- CH₂CHCHCH + O → CH₂CHCHC + OH reaction with all species adsorbed on Rh(111): harmonic transition-state theory on rev-vdW-DF2 (remark: this method missed its lab check on barriers) log10(k_f/s⁻¹) at 200 °C, per site at unit coverages 1.0, log10(k_f/s⁻¹) at 300 °C, per site at unit coverages 3.2, log10(k_f/s⁻¹) at 400 °C, per site at unit coverages 4.8, log10 k_b (s⁻¹ per site, unit coverages) at 300 °C 3.8
- surface dissociation step CH₃NH* + * → CH₂NH* + H* on Co/Si-terminated CoSi₂(110): r2SCAN+rVV10//rev-vdW-DF2 (remark: the same calculation in rev-vdW-DF2 missed its lab check) activation barrier relative to the adsorbed reactant 0.87 eV
- zinc-blende GaP [F-43m], C on P's site, with the pure elements as reservoirs: rev-vdW-DF2 with HSE06 band edges (remark: not checked against measurements) formation energy for E_F in the middle of the band gap 1.91 eV, defect charge state q (E_F at midgap) -1 e
- short-circuited capacitor of tetragonal P4mm PbTiO₃(001) with Ni-terminated NiAl(001) electrodes, PbO-terminated film of 17 cation planes, NiAl electrodes (CsCl structure) coherently strained to the film, sharp interfaces, monodomain: PBEsol with a finer k-mesh on r2SCAN+rVV10 geometries (remark: the same calculation in HSE06 missed its lab check; a band edge may be pinned at the Fermi level) conduction-band offset from the electrode Fermi level (P away from the interface) 0.94 eV, E_C − E_F at the interface that the polarisation points towards 0.33 eV, hole barrier Φ_h at the interface with negative bound polarization charge 0.73 eV, hole Schottky barrier height with polarization pointing toward the interface 1.34 eV
- amorphous Al2O3 between W(110) electrodes, model's 8 O atoms bonded to three W and one Al in the amorphous Al2O3 in a stack: PBEsol on r2SCAN geometries (remark: atoms' shifts narrowly missed their lab check; one small model of the interface; the stack has a lower, rebuilt form; the shift's zero is unsure by a few tenths of an eV) mean O 1s initial-state CLS with respect to the average line position 3–5.5 Å from the metal in a-Al₂O₃ 0.96 eV, minimum initial-state O 1s core-level shift relative to the mean line in amorphous Al₂O₃ 3 to 5.5 Å from the metal 0.78 eV, max. initial-state O 1s BE shift vs. the mean BE in a-Al₂O₃, 3–5.5 Å from the metal 1.19 eV
- CuBe2 [Fd-3m]: RPBE (remark: not checked against measurements) square of the Drude plasma energy, (ħω_p)² 32.5 eV²
- bare Cu(111), C atom (bonded to H and 2 C) of intact adsorbed acetylacetone (enol), coverage 1.14 per nm²: PBEsol ΔSCF on r2SCAN+rVV10 geometries (remark: not checked against measurements) core-level C 1s binding-energy shift (relative to C bonded to H and 2 C in gaseous Hacac, after adding the adsorbate-free surface's work function) -0.98 eV
- amorphous phase of In-Ga-Zn-O with 1:4:1 cation stoichiometry, O atom (neighbours Ga at 1.83 Å (which has 4 O), Ga at 1.87 Å (4 O), Ga at 2.02 Å (6 O); 3.39 Å from the defect) at an O vacancy (charge +2; the missing O was bonded to 1 In and 2 Ga; nearest metals Ga at 2.6 Å, In at 2.7 Å, Ga at 3.1 Å, Ga at 3.3 Å and Zn at 3.4 Å): HSE06 ΔSCF on r2SCAN geometries (remark: not checked against measurements; a learned potential made the glass; includes a lasting rearrangement of the glass; without the cell's charged background, about 0.2 eV higher per unit of positive charge) O 1s core-level shift (CLS) from the mean O binding energy in the pristine film 0.16 eV
- amorphous InGaZnO4 (cooled at 270 K/ps), O atom (bonded to 1 In, 1 Ga and 1 Zn; 3.40 Å from the defect) at interstitial H (charge -1; as a hydroxyl; nearest metals Ga at 2.2 Å, Ga at 2.3 Å, Ga at 2.6 Å, Zn at 2.7 Å and Ga at 2.8 Å): r2SCAN meta-GGA (remark: such values missed their lab check; a learned potential made the glass; metals trap two of the electrons, and in HSE06 such forms are almost never as stable as charge +1; includes a lasting rearrangement of the glass) ¹⁷O quadrupole coupling constant (C_Q) 5.12 MHz, electric-field-gradient (EFG) asymmetry η 0.71
- Ga-Zn-O in the amorphous phase (Ga:Zn at. ratio 1:2), Zn atom (neighbours O at 1.88, 1.92 and 2.05 Å; nearest metal Zn at 2.66 Å; 2.2 Å from the defect) at an O vacancy (charge +1; the missing O was bonded to 1 Ga and 2 Zn; nearest metals Ga at 1.9 Å, Zn at 2.2 Å, Zn at 2.3 Å, Zn at 3.3 Å and Zn at 3.4 Å): LAK on r2SCAN geometries (remark: a learned potential made the glass; this form is never the stable one in HSE06) site-projected s spin magnetisation (PAW sphere) 0.003 electrons, p spin population ρ_p inside the atom's PAW sphere 0.008 electrons, d-projected spin population within the atomic PAW sphere 0.010 electrons
- α-cristobalite SiO₂(101) terminated by 4.9 non-geminal single silanol groups per nm², reaction O-SiMe3* + ZnEt2 → O-ZnEt* + SiMe3Et (inhibitor's displacement; following O-H* + SiMe3(NMe2) → O-SiMe3* + HNMe2; the grafted Si is bonded to one O of the surface), lateral cell area of 1.63 nm²: ωB97M-V//r2SCAN+rVV10 (remark: not checked against measurements) transition-state energy relative to the adsorbed state 1.97 eV, transition-state energy relative to the separated reactants 1.22 eV, ΔE‡_rev (adsorbed products) 1.71 eV, overall activation energy, largest rise from any state to a later one, with desorption included 1.97 eV
- In-Zn-O in the amorphous phase (In:Zn at. ratio 2:1), In atom (bonded to 6 O; 3.69 Å from the defect) at an O vacancy (charge 0; the missing O was bonded to 3 In; nearest metals In at 1.4 Å, In at 2.1 Å, In at 2.4 Å, In at 3.3 Å and In at 3.3 Å): r2SCAN meta-GGA (remark: not checked against measurements; a learned potential made the glass; with the core hole its sign may differ) ΔE_B(In 1s, initial state) with respect to the pristine-film In average -0.36 eV, change in the atom's initial-state In 1s binding energy on introducing the defect 0.04 eV